{"formula": "marcasite-type ruthenium diarsenide", "xc": "BEEF-vdW", "formation energy per atom [eV per atom]": -0.3}